MnRh2Al3 [P4/mmm] | hybrid DFT (HSE06) (remark: doubtful: it includes the strain energy of another functional's geometry) | E_form -0.88 eV/atom
Ta2AlC MAX phase [P63/mmc], Sb_Ta, 1 in every 16 substituted | hybrid DFT (HSE06) | density of states N(E) averaged over approximately EF ± 0.4 eV 0.283 states/eV per atom
(001) pyrite lithium superoxide surface, 7.2 Å thin film | HISS | density of states N(E) averaged over approximately EF ± 0.2 eV 0.590 states/eV per atom
high-pressure clinoenstatite (magnesium metasilicate) [C2/c], Bi_Si, 1 in every 8 substituted | LAK | net spin magnetic moment per cell 1 μ_B | largest local magnetic moment (spin contribution) 0.230 μ_B
SnGe5SeTe5 [P1], Cu substituting for Sn, 1 in 4 | PET-MAD-S 1.6 (machine-learned potential) | ΔE_sub 0.32 eV
Zr4GaSi [I422], neutral V_Zr, pure-element reservoirs, 24-atom supercell | PET-OMAD-S (machine-learned potential) | ΔEf 3.28 eV
WNiSi, thin film exposing the (001) face, ca. 10 Å thick, in the ordered crystal's own setting, outermost W sites occupied by Ti | DFT-PBEsol | density of states N(E) averaged over approximately EF ± 0.2 eV 0.759 states/eV per atom
TiAl3-type TaPd3 | DFT (r2SCAN) | unit-cell edge length a 3.895 angstrom | c lattice constant 8.005 angstrom [measured: a = 3.89 Å (TiAl3 type (DO22))]
(100) orthorhombic calcium metaplumbate surface, 8.9 Å thin film | HISS | computed E_gap 2.24 eV
Sc2HfP2 [P4/mbm] | MACE-MPA-0 (machine-learned potential) | bulk modulus 113 GPa
LaPd4Hg [F-43m] | hybrid DFT (HSE06) (remark: doubtful: it includes the strain energy of another functional's geometry) | E_form -0.81 eV/atom
Mn5Si [P-62m], neutral Si_Mn (next to 9 Mn and 3 Si), supercell of 36 atoms, under manganese-rich conditions | PET-OMat-S (machine-learned potential) | ΔEf 1.02 eV